Relaxed structures from a DFT study of Mg on Ga's site at the Ga core of the 90° Shockley partial in GaSb (F-43m)

They can include metastable forms and reference structures, such as a clean host or a free molecule. Learned potentials proposed many of the starting structures, and made any amorphous part.

The defect in the dipole's cell (Ga287MgSb288, charge -1), relaxed in r2SCAN:
576
Lattice="21.2393 -21.3152 0.0118 23.7565 21.3152 -0.032 0 0 17.3492" pbc="T T T"
Sb 22.13 -18.206 0.028
Ga 24.599 -17.298 0.032
Sb 16.967 -14.65 0.015
Sb 24.489 -14.643 0.019
Ga 19.475 -13.759 0.02
Ga 26.949 -13.7 0.013
Sb 11.875 -11.122 0.023
Sb 19.441 -11.097 0.012
Sb 26.92 -11.061 0.004
Ga 21.948 -10.207 0.009
Sb 21.98 -7.55 0.005
Sb 29.429 -7.541 -0.005
Ga 16.98 -6.654 0.001
Ga 24.485 -6.65 0.001
Ga 31.92 -6.677 0.011
Ga 9.34 -6.61 0.024
Sb 24.598 -3.996 0.002
Sb 31.952 -4.039 0.004
Sb 9.286 -3.927 0.033
Ga 4.17 -3.106 0.032
Ga 19.639 -3.116 -0.007
Ga 27.102 -3.087 -0.01
Sb 19.958 -0.467 -0.004
Sb 41.417 -0.471 -0.016
Ga 22.481 0.451 -0.01
Sb 30.413 3.043 -0.017
Sb 38.341 3.045 0.002
Sb 22.831 3.098 -0.008
Sb 8.262 3.163 0.006
Ga 33.027 3.853 0.023
Ga 25.364 4.004 -0.005
Ga 40.833 4.005 -0.005
Sb 33.081 6.563 0.006
Sb 18.034 6.653 -0.014
Sb 25.493 6.665 -0.003
Ga 20.522 7.547 -0.012
Ga 28.019 7.549 0.003
Ga 35.609 7.49 -0.011
Sb 20.565 10.199 -0.008
Sb 28.068 10.217 0
Ga 15.617 11.065 0.007
Ga 23.056 11.1 -0.01
Ga 30.591 11.101 0.009
Sb 15.591 13.697 0.036
Sb 23.03 13.757 -0.012
Sb 30.583 13.78 0
Ga 18.063 14.586 -0.021
Ga 25.524 14.652 -0.008
Sb 25.43 17.311 -0.011
Ga 20.415 18.18 -0.012
Ga 34.457 -3.277 0.132
Sb 3.831 -0.446 0.137
Ga 1.284 0.457 0.064
Ga 8.759 0.528 0.133
Sb 34.928 -0.694 0.577
Sb 37.57 -0.642 1.905
Ga 11.882 0.736 1.976
Sb 30.625 -11.066 2.147
Ga 13.172 -6.598 2.118
Sb 13.248 -3.913 2.058
Ga 38.004 -3.246 2.148
Sb 31.009 -0.469 2.094
Sb 16.128 -0.416 2.103
Ga 18.686 0.423 2.13
Ga 26.201 0.464 2.135
Sb 19.087 3.073 2.139
Sb 11.788 3.339 2.115
Ga 14.319 4.125 2.119
Ga 9.407 7.628 2.11
Sb 18.389 -18.2 2.184
Ga 20.875 -17.297 2.193
Sb 20.75 -14.645 2.184
Sb 28.186 -14.595 2.168
Ga 15.644 -13.816 2.183
Ga 23.239 -13.752 2.184
Sb 15.645 -11.126 2.177
Sb 23.2 -11.098 2.175
Ga 33.128 -10.261 2.155
Ga 10.616 -10.191 2.195
Ga 18.168 -10.223 2.182
Ga 25.686 -10.191 2.176
Sb 18.208 -7.551 2.183
Sb 33.117 -7.642 2.158
Sb 10.634 -7.491 2.192
Sb 25.715 -7.542 2.168
Ga 35.598 -6.808 2.248
Ga 20.734 -6.665 2.176
Ga 28.208 -6.651 2.16
Sb 5.487 -3.961 2.206
Sb 20.85 -4.003 2.177
Sb 28.299 -4.001 2.157
Ga 15.852 -3.056 2.159
Ga 23.375 -3.099 2.167
Ga 30.797 -3.128 2.177
Ga 8.001 -3.02 2.235
Sb 23.663 -0.446 2.17
Ga 42.553 0.469 2.158
Sb 34.262 2.981 2.247
Sb 4.604 3.107 2.189
Sb 26.606 3.106 2.161
Ga 36.915 3.831 2.157
Ga 21.598 3.984 2.153
Ga 29.186 3.965 2.161
Ga 7.025 4.087 2.165
Sb 36.872 6.546 2.154
Sb 21.741 6.645 2.156
Sb 29.279 6.638 2.168
Sb 14.325 6.748 2.165
Ga 16.832 7.548 2.157
Ga 31.831 7.482 2.186
Ga 24.246 7.553 2.161
Sb 16.849 10.183 2.169
Sb 24.301 10.216 2.162
Sb 31.862 10.181 2.174
Ga 19.328 11.083 2.162
Ga 26.809 11.114 2.165
Sb 19.296 13.73 2.16
Sb 26.799 13.78 2.163
Ga 21.771 14.631 2.158
Ga 29.311 14.684 2.17
Sb 21.669 17.283 2.151
Ga 24.138 18.19 2.155
Sb 23.816 20.85 2.175
Sb 35.568 -4.186 2.321
Ga 5.152 0.474 2.271
Sb 7.784 -0.341 2.448
Ga 33.487 0.412 2.498
Sb 12.644 -0.473 4.172
Ga 38.676 0.433 4.185
Sb 16.964 -14.666 4.347
Ga 19.473 -13.773 4.349
Sb 19.444 -11.112 4.343
Sb 26.903 -11.107 4.342
Ga 14.39 -10.189 4.34
Ga 21.95 -10.219 4.343
Ga 29.382 -10.229 4.325
Sb 21.988 -7.561 4.336
Sb 29.379 -7.602 4.328
Sb 14.414 -7.497 4.322
Ga 31.881 -6.831 4.326
Ga 24.488 -6.654 4.335
Sb 31.873 -4.219 4.319
Sb 39.219 -4.059 4.344
Sb 24.602 -4 4.328
Ga 12.029 -3.091 4.268
Ga 19.605 -3.093 4.341
Ga 27.107 -3.1 4.322
Sb 41.257 -0.467 4.25
Sb 27.364 -0.447 4.317
Ga 29.868 0.429 4.273
Ga 1.277 0.457 4.347
Ga 22.43 0.45 4.339
Sb 15.414 3.112 4.296
Sb 22.826 3.096 4.32
Sb 38.313 3.078 4.311
Ga 17.917 3.978 4.316
Ga 25.361 4.003 4.322
Ga 40.833 3.988 4.311
Ga 10.605 4.213 4.343
Sb 18.027 6.63 4.325
Sb 25.495 6.667 4.327
Sb 10.632 6.818 4.29
Ga 20.517 7.531 4.326
Ga 35.619 7.484 4.334
Ga 13.125 7.624 4.336
Ga 28.023 7.555 4.327
Sb 13.12 10.242 4.335
Sb 20.559 10.185 4.327
Sb 28.078 10.228 4.33
Ga 15.628 11.037 4.348
Ga 23.047 11.091 4.33
Ga 30.604 11.124 4.332
Sb 23.02 13.748 4.328
Sb 30.614 13.813 4.333
Ga 18.06 14.609 4.333
Ga 25.511 14.641 4.328
Sb 25.405 17.299 4.326
Ga 20.418 18.196 4.31
Sb 22.129 -18.209 4.361
Ga 24.599 -17.302 4.37
Sb 24.478 -14.653 4.353
Ga 26.949 -13.749 4.354
Sb 11.877 -11.128 4.358
Ga 16.957 -6.633 4.353
Ga 9.38 -6.543 4.371
Sb 17.044 -3.963 4.36
Sb 9.384 -3.832 4.386
Ga 4.135 -3.116 4.36
Sb 3.801 -0.452 4.365
Sb 19.861 -0.437 4.353
Ga 15.175 0.446 4.372
Sb 30.416 3.055 4.356
Sb 8.181 3.246 4.372
Ga 33.045 3.876 4.429
Sb 33.08 6.576 4.387
Sb 15.613 13.658 4.376
Ga 34.295 -3.296 4.482
Ga 8.808 0.693 4.767
Sb 33.789 -0.701 4.948
Ga 11.033 0.686 5.876
Sb 31.182 -0.657 6.288
Sb 37.7 -0.494 6.425
Sb 11.812 3.182 6.42
Sb 18.353 -18.216 6.522
Ga 20.849 -17.32 6.527
Sb 20.735 -14.663 6.522
Sb 28.175 -14.595 6.542
Ga 15.698 -13.766 6.519
Ga 23.226 -13.769 6.524
Sb 15.674 -11.094 6.504
Sb 23.188 -11.113 6.515
Sb 30.621 -11.062 6.502
Ga 10.619 -10.195 6.528
Ga 18.195 -10.216 6.512
Ga 25.674 -10.209 6.508
Ga 33.118 -10.231 6.518
Sb 18.235 -7.554 6.5
Sb 25.699 -7.561 6.505
Sb 33.11 -7.611 6.522
Sb 10.632 -7.497 6.536
Ga 35.604 -6.801 6.544
Ga 20.755 -6.661 6.502
Ga 28.191 -6.689 6.5
Ga 13.168 -6.592 6.513
Sb 5.429 -4.014 6.524
Sb 20.877 -4.002 6.489
Sb 28.254 -4.048 6.499
Sb 13.218 -3.9 6.517
Ga 30.748 -3.255 6.474
Ga 37.962 -3.157 6.493
Ga 7.916 -3.062 6.539
Ga 23.402 -3.097 6.498
Ga 15.81 -3.027 6.546
Sb 23.702 -0.446 6.483
Ga 42.484 0.444 6.45
Ga 26.223 0.474 6.495
Sb 4.579 3.116 6.537
Sb 19.107 3.084 6.496
Sb 26.595 3.117 6.497
Ga 14.297 4.043 6.481
Ga 21.621 3.984 6.493
Ga 29.156 3.994 6.495
Ga 37.031 3.965 6.522
Sb 21.746 6.646 6.497
Sb 36.945 6.637 6.501
Sb 14.322 6.684 6.486
Sb 29.268 6.66 6.503
Ga 16.822 7.522 6.496
Ga 24.252 7.543 6.498
Ga 31.808 7.532 6.523
Ga 9.402 7.628 6.48
Sb 16.852 10.156 6.507
Sb 24.296 10.204 6.498
Sb 31.852 10.213 6.509
Ga 19.328 11.072 6.495
Ga 26.803 11.09 6.5
Sb 19.302 13.719 6.492
Sb 26.776 13.752 6.498
Ga 21.769 14.647 6.492
Ga 29.281 14.64 6.498
Sb 21.666 17.304 6.488
Ga 24.138 18.206 6.493
Sb 23.814 20.867 6.482
Sb 35.57 -4.178 6.59
Sb 7.334 -0.442 6.647
Ga 18.657 0.443 6.567
Ga 4.861 0.456 6.588
Sb 34.508 3.048 6.589
Ga 7.012 4.086 6.563
Sb 16.049 -0.36 6.722
Ga 35.24 0.467 6.796
Sb 11.034 -0.427 8.312
Sb 39.209 -4.072 8.65
Ga 11.711 -3.029 8.581
Sb 20.021 -0.468 8.648
Sb 27.533 -0.445 8.596
Ga 30.13 0.444 8.594
Ga 38.835 0.38 8.65
Sb 30.461 3.091 8.636
Ga 10.67 4.12 8.6
Sb 10.637 6.744 8.627
Sb 22.108 -18.213 8.704
Ga 24.575 -17.304 8.708
Sb 16.967 -14.661 8.694
Sb 24.477 -14.649 8.697
Ga 19.476 -13.772 8.695
Ga 26.937 -13.705 8.694
Sb 11.881 -11.117 8.7
Sb 19.448 -11.11 8.683
Sb 26.911 -11.065 8.684
Ga 14.404 -10.217 8.678
Ga 21.952 -10.211 8.684
Ga 29.395 -10.175 8.666
Sb 21.991 -7.551 8.675
Sb 14.451 -7.538 8.655
Sb 29.418 -7.54 8.674
Ga 16.989 -6.666 8.669
Ga 31.913 -6.691 8.686
Ga 9.302 -6.641 8.703
Ga 24.496 -6.647 8.677
Sb 31.954 -4.053 8.68
Sb 9.213 -3.973 8.713
Sb 17.111 -4.004 8.655
Sb 24.618 -3.988 8.67
Ga 4.15 -3.109 8.706
Ga 19.663 -3.115 8.667
Ga 27.131 -3.086 8.675
Sb 41.369 -0.467 8.665
Ga 1.244 0.448 8.726
Ga 22.54 0.451 8.661
Sb 38.333 3.032 8.681
Sb 8.261 3.117 8.685
Sb 22.846 3.101 8.666
Sb 15.51 3.245 8.674
Ga 33.067 3.912 8.704
Ga 25.374 4.003 8.673
Ga 40.827 3.99 8.675
Ga 17.993 4.059 8.667
Sb 33.088 6.602 8.675
Sb 18.062 6.69 8.672
Sb 25.494 6.662 8.672
Ga 28.02 7.537 8.68
Ga 35.626 7.5 8.671
Ga 13.123 7.587 8.654
Ga 20.547 7.571 8.666
Sb 13.119 10.212 8.662
Sb 20.573 10.217 8.669
Sb 28.059 10.203 8.675
Ga 15.622 11.031 8.671
Ga 23.061 11.111 8.666
Ga 30.578 11.083 8.686
Sb 15.606 13.654 8.687
Sb 23.026 13.765 8.664
Sb 30.554 13.755 8.676
Ga 18.058 14.602 8.652
Ga 25.517 14.653 8.667
Sb 25.414 17.31 8.664
Ga 20.413 18.19 8.66
Ga 34.457 -3.276 8.794
Sb 3.783 -0.453 8.8
Ga 8.569 0.437 8.801
Ga 14.921 0.687 8.973
Sb 34.909 -0.685 9.147
Ga 12.661 0.685 10.043
Sb 13.238 -3.871 10.695
Sb 37.507 -0.642 10.718
Sb 11.878 3.177 10.722
Sb 28.18 -14.608 10.842
Sb 30.616 -11.066 10.826
Ga 33.11 -10.239 10.834
Sb 18.228 -7.568 10.843
Sb 33.102 -7.62 10.848
Sb 25.722 -7.532 10.849
Ga 20.75 -6.668 10.847
Ga 13.177 -6.565 10.781
Ga 28.214 -6.635 10.844
Sb 20.885 -4.005 10.843
Sb 28.319 -3.986 10.849
Ga 37.984 -3.247 10.835
Ga 15.871 -3.061 10.798
Ga 23.412 -3.093 10.843
Sb 16.425 -0.442 10.812
Sb 23.767 -0.446 10.825
Ga 18.912 0.445 10.838
Ga 26.334 0.452 10.814
Ga 42.551 0.46 10.837
Sb 19.145 3.101 10.833
Sb 26.632 3.105 10.832
Ga 36.919 3.825 10.841
Ga 21.642 4.002 10.837
Ga 7.015 4.067 10.811
Ga 14.291 4.166 10.813
Sb 36.878 6.542 10.836
Sb 29.292 6.631 10.84
Sb 21.759 6.659 10.834
Sb 14.351 6.775 10.837
Ga 9.398 7.627 10.78
Ga 16.85 7.573 10.842
Ga 24.259 7.56 10.839
Sb 24.303 10.22 10.837
Ga 19.333 11.101 10.837
Ga 26.809 11.111 10.841
Sb 19.294 13.746 10.835
Sb 26.79 13.775 10.839
Ga 21.771 14.642 10.834
Ga 29.298 14.672 10.848
Sb 21.665 17.292 10.829
Ga 24.133 18.195 10.833
Sb 18.38 -18.207 10.869
Ga 20.864 -17.301 10.875
Sb 20.749 -14.648 10.865
Ga 15.646 -13.82 10.863
Ga 23.236 -13.751 10.863
Sb 15.652 -11.13 10.853
Sb 23.201 -11.096 10.854
Ga 10.622 -10.184 10.873
Ga 18.178 -10.237 10.851
Ga 25.687 -10.182 10.854
Sb 10.64 -7.482 10.861
Ga 35.607 -6.865 10.881
Sb 35.582 -4.268 10.941
Sb 5.46 -3.976 10.882
Ga 30.826 -3.128 10.864
Ga 7.964 -3.036 10.924
Sb 31.077 -0.474 10.87
Sb 34.264 3.003 10.905
Sb 4.587 3.103 10.862
Ga 29.209 3.951 10.85
Ga 31.838 7.49 10.87
Sb 16.858 10.202 10.85
Sb 31.866 10.188 10.85
Sb 23.821 20.855 10.861
Ga 5.077 0.462 10.957
Sb 7.659 -0.372 11.128
Ga 33.54 0.426 11.077
Sb 12.721 -0.384 12.55
Ga 12.089 -2.977 12.917
Ga 38.746 0.398 12.895
Sb 15.435 3.098 12.944
Ga 10.657 4.158 12.896
Sb 10.648 6.779 12.926
Sb 22.132 -18.205 13.043
Ga 24.602 -17.296 13.043
Sb 16.965 -14.67 13.027
Sb 24.485 -14.644 13.032
Ga 19.471 -13.77 13.029
Ga 26.957 -13.734 13.021
Sb 11.88 -11.128 13.034
Sb 19.447 -11.109 13.022
Sb 26.919 -11.086 13.018
Ga 14.39 -10.182 13.009
Ga 21.952 -10.213 13.021
Ga 29.397 -10.187 13
Sb 21.995 -7.554 13.015
Sb 29.414 -7.552 13.011
Sb 14.418 -7.488 12.981
Ga 16.971 -6.656 13.001
Ga 31.906 -6.707 13.016
Ga 24.497 -6.641 13.016
Ga 9.395 -6.517 13.038
Sb 39.218 -4.05 13.026
Sb 17.079 -3.997 12.986
Sb 24.626 -3.988 13.013
Sb 9.43 -3.802 13.04
Ga 4.136 -3.116 13.045
Ga 19.638 -3.105 13.002
Ga 27.135 -3.082 13.027
Sb 34.916 -0.689 12.991
Sb 20.014 -0.458 13.041
Sb 41.319 -0.458 12.968
Sb 27.467 -0.441 13.029
Ga 15.229 0.409 12.968
Ga 22.546 0.45 13.006
Ga 1.29 0.46 13.048
Sb 30.429 3.047 13.046
Sb 38.305 3.047 13
Sb 22.855 3.103 13.004
Sb 8.204 3.24 13.014
Ga 17.919 3.985 12.994
Ga 25.387 4.002 13.004
Ga 40.813 3.982 12.994
Sb 18.036 6.64 13.004
Sb 25.509 6.668 13.002
Ga 20.524 7.538 13.001
Ga 35.621 7.483 13.014
Ga 13.121 7.649 12.987
Ga 28.036 7.555 13.003
Sb 20.562 10.191 13
Sb 28.087 10.23 13.003
Sb 13.117 10.263 13.002
Ga 15.627 11.056 13.027
Ga 23.05 11.097 13.006
Ga 30.612 11.132 13.011
Sb 23.02 13.753 13.004
Sb 30.627 13.825 13.006
Ga 18.059 14.622 13.01
Ga 25.511 14.645 13.006
Sb 25.405 17.302 13.005
Ga 20.421 18.205 12.992
Sb 31.925 -4.079 13.051
Ga 34.398 -3.25 13.075
Sb 3.818 -0.451 13.092
Ga 33.039 3.871 13.103
Sb 33.086 6.573 13.063
Sb 15.608 13.676 13.053
Ga 30.023 0.389 13.154
Ga 8.783 0.673 13.376
Ga 11.114 0.782 14.276
Sb 11.833 3.233 15.048
Sb 37.702 -0.48 15.141
Ga 42.547 0.453 15.14
Ga 14.326 4.085 15.114
Sb 14.325 6.716 15.128
Ga 9.423 7.619 15.116
Sb 18.362 -18.212 15.2
Ga 20.855 -17.309 15.207
Sb 20.742 -14.652 15.201
Sb 28.191 -14.584 15.205
Ga 15.681 -13.773 15.19
Ga 23.233 -13.756 15.2
Sb 15.666 -11.097 15.176
Sb 23.197 -11.099 15.192
Sb 30.634 -11.064 15.162
Ga 10.623 -10.186 15.201
Ga 18.186 -10.212 15.187
Ga 25.685 -10.187 15.182
Ga 33.121 -10.208 15.185
Sb 33.116 -7.584 15.193
Sb 10.646 -7.484 15.201
Sb 18.225 -7.549 15.176
Sb 25.72 -7.537 15.184
Ga 35.606 -6.762 15.226
Ga 20.748 -6.663 15.178
Ga 13.18 -6.569 15.17
Ga 28.215 -6.639 15.18
Sb 5.461 -3.997 15.2
Sb 20.872 -4.006 15.172
Sb 28.322 -3.996 15.193
Sb 13.255 -3.876 15.157
Ga 7.97 -3.071 15.202
Ga 15.867 -3.064 15.158
Ga 23.398 -3.098 15.176
Ga 37.983 -3.131 15.182
Ga 30.789 -3.024 15.195
Sb 31.469 -0.486 15.187
Sb 16.178 -0.434 15.231
Sb 23.713 -0.449 15.185
Ga 18.726 0.428 15.19
Ga 26.229 0.467 15.173
Sb 4.604 3.122 15.207
Sb 19.099 3.08 15.171
Sb 26.606 3.113 15.18
Ga 36.992 3.925 15.191
Ga 21.612 3.984 15.169
Ga 29.168 3.998 15.185
Ga 7.034 4.099 15.195
Sb 21.748 6.646 15.17
Sb 36.931 6.609 15.18
Sb 29.271 6.664 15.182
Ga 16.823 7.546 15.168
Ga 24.256 7.545 15.171
Ga 31.814 7.525 15.204
Sb 16.849 10.181 15.19
Sb 24.302 10.207 15.171
Sb 31.86 10.212 15.187
Ga 19.331 11.074 15.168
Ga 26.81 11.097 15.173
Sb 19.304 13.717 15.164
Sb 26.79 13.762 15.171
Ga 21.771 14.645 15.171
Ga 29.299 14.654 15.172
Sb 21.67 17.3 15.165
Ga 24.142 18.204 15.175
Sb 23.851 20.869 15.184
Sb 35.58 -4.14 15.255
Ga 4.952 0.471 15.298
Sb 34.464 2.987 15.257
Sb 7.474 -0.435 15.372
Ga 35.078 0.356 15.405
Sb 11.524 -0.336 16.933
Ga 29.98 0.389 17.162
Ga 10.661 4.157 17.224
Ga 14.397 -10.214 17.348
Ga 29.408 -10.179 17.331
Sb 14.443 -7.533 17.323
Sb 39.218 -4.094 17.321
Sb 17.088 -3.993 17.34
Ga 11.821 -3.015 17.282
Sb 27.426 -0.445 17.329
Ga 38.932 0.424 17.258
Mg 14.565 0.508 17.281
Sb 15.413 3.161 17.305
Ga 17.898 4.011 17.327
Sb 10.649 6.774 17.289
Ga 13.142 7.59 17.313
Sb 13.127 10.214 17.324
